At the DFT-r2SCAN level, tetragonal Nb₂ZrTiO₈ [I4/mmm, No. 139] (remark: doubtful: it includes the strain energy of another functional's geometry) shows an energy of mixing from NbZrO4 and NbTiO4 in the P4/mmm structure of -0.970 meV/atom.